DFT results

Formula & Symmetry & Case & experimental value & Method & Result \\
\hline
HfGeS & No. 129 & - & density 9.09 g/cm³ (tetragonal, X-ray density) & r2SCAN+rVV10 & density 9.11 g/cm³; energy above competing phases -63 meV/atom; cohesive energy 5.84 eV/atom; states at Fermi level 0.13 per eV per atom \\
NiIr2O6 & P321 & - & - & r²SCAN & density 10.00 g/cm³; energy above competing phases 61 meV/atom; cohesive energy 4.92 eV/atom; states at Fermi level 0.43 per eV per atom \\
anti-Ruddlesden–Popper Ca4As2O & - & - & - & HSE & computed least direct gap 2.20 eV; computed band gap with spin-orbit coupling 1.86 eV \\
potassium metagallate & No. 61 & - & - & r²SCAN & hole self-trapping energy 0.78 eV; depth of the self-trapped hole's level 1.98 eV \\
KCa2Nb3O10 & P21 & - & - & r²SCAN & formation energy -3.05 eV per atom \\
SnMgCu2Te4 & No. 121 & - & - & HSE & computed band gap 0.93 eV \\
In2Se3 & P-3m1 & (0001) surface & - & r2SCAN+rVV10 & surface energy 0.13 J/m² \\
TiNb7N12 & Pm & - & - & r²SCAN & mean linear thermal expansion at 300 K in the full quasi-harmonic approximation by r2SCAN 6.9 10⁻⁶/K; share of the positive part of the expansion at 300 K that modes with a negative Grüneisen parameter cancel, by r2SCAN 0.00 % \\
Au2AsP2 & C2/m & - & - & r²SCAN & energy of the cheapest swap of two unlike atoms 2.24 eV \\
Ti15BaC12O6 & No. 193 & - & - & r²SCAN & surface energy of the lowest termination of the easiest face 0.79 J/m²; work function of the lowest termination of the easiest face 1.26 eV \\
TaTi7Ba4As8O4 & No. 47 & - & - & r²SCAN & volume 20.3 Å³ per atom \\
BiGaO3 & R3c & - & - & r²SCAN & density 8.95 g/cm³; cohesive energy 4.38 eV/atom \\